Calculated properties

Crystal; Case; Theory; Remark; Result
chlorine-terminated Si0.5Ge0.5 (100) in the 2×1 reconstruction with singly capped dimer atoms; one impact of a neutral 50 eV Kr atom, incident along the normal, on a line that passes 0.53 Å from Cl 2.0 Å above the top and 1.22 Å from Ge at the top, slab at 0 K, at the moment of the greatest force on the projectile; r²SCAN+rVV10 on r²SCAN geometries; "not checked against measurements; one trajectory, not a mean"; E_pot relative to the resting slab plus the isolated projectile 16.93 eV
surface reaction Ir(hfac)(CO)2* -> Ir(hfac)(CO)* + CO* over the (111) facet of Ir precovered with 7.4 Si per nm²; 1.61 nm² cell, hfac: hexafluoroacetylacetonate; harmonic transition-state theory on optB88-vdW//rev-vdW-DF2; "the same calculation in rev-vdW-DF2 missed its lab check on clean surfaces' barriers; the barrier may be too high, as the path starts above the reactants' lowest state; may be too fast, as any rise to the separated fragments isn't counted"; log10 of the fraction of gas-phase collisions with the surface that lead to reaction at 300 °C 0.0
amorphous SiO2 with a surface OH concentration of 4.1 per nm²; "reaction O-H* + O-Cu(hfac)* → (O)2Cu* + Hhfac (later ligand exchange; following O-H* + Cu(hfac)2 → O-Cu(hfac)* + Hhfac; the grafted Cu is bonded to one O and one OH of the surface), 1.45 nm² cell"; HSE06-D3(BJ)//r²SCAN+rVV10; "r2SCAN+rVV10 missed its lab check on barriers; a higher saddle may lie on the way; a lower path may exist; may be largely strain; one patch of a glass that a learned potential made"; "activation energy barrier (Ea) 1.39 eV; backward barrier from the adsorbed products 0.37 eV; ΔE‡_overall, largest rise from any state to a subsequent one, desorption step included 1.79 eV"
gas-phase dissociation Ru(vtms)(CO)4⁺ → Ru(CO)4 + SiMe3(vinyl)⁺; vtms: vinyltrimethylsilane; ωB97M-V//ωB97X-D3(BJ); not checked against measurements; ΔE of dissociation at 0 K 3.26 eV
Si(111), with one Br on each top Si atom; etch step (*Si)3SiBr + Cl(g) → Si-Cl-Si, with the radical bridging the two atoms whose bond has parted (Cl• breaking the Si-Si back bond), 1.15 nm² cell; r²SCAN+rVV10; the saddle covers only a later part of the step; "r(Si-Cl) at the TS, bond formed 2.08 Å; r‡(Si-Si), bond cleaved in the reaction 2.65 Å; lower bound on the imaginary frequency of the transition state 426 cm^-1"
β-trisilicon tetranitride; Ir-on-Si substitution, charge 0, spin 1/2, about Cs symmetry, nucleus: N with 2 Si at 1.69 to 1.71 Å and 1 Ir at 1.97 Å, 1.97 Å from the atom with the most spin, mean of 2 alike; HSE; -; "¹⁴N A-tensor eigenvalue of smallest magnitude 0.50 MHz; intermediate-magnitude principal value of the ¹⁴N hyperfine tensor -1.27 MHz; ¹⁴N hyperfine A-tensor eigenvalue with the largest absolute value 14.9 MHz; core polarisation term of the ¹⁴N isotropic HFCC -4.10 MHz"
gas-phase formation of NbCl3I2 and HCl from NbCl4I and HI by protonolysis; -; transition-state theory with Eckart tunneling on ωB97M-V//ωB97X-D3(BJ); this method missed its lab check on rates; "common logarithm of the high-pressure limiting rate coefficient in cm³ molecule⁻¹ s⁻¹ at 100 °C -18.9; common logarithm of the high-pressure limiting rate coefficient in cm³ molecule⁻¹ s⁻¹ at 200 °C -17.8; common logarithm of the high-pressure limiting rate coefficient in cm³ molecule⁻¹ s⁻¹ at 300 °C -17.1; common logarithm of the high-pressure limiting rate coefficient in cm³ molecule⁻¹ s⁻¹ at 400 °C -16.5"
Co(0001) (clean surface); "Si atom (in C5H16NSi2; bonded to N and 3 C) of reacted SiMe3(NHSiMe3) (split into C5H16NSi2 (on Co) and CH3 (on Co)), coverage 0.68 per nm²"; RPBE ΔSCF on r²SCAN+rVV10 geometries; "its lab check passed, but had no case like this; other products may be lower"; BE(Si 2p3/2) relative to the Fermi edge with single-line experimental calibration 100.68 eV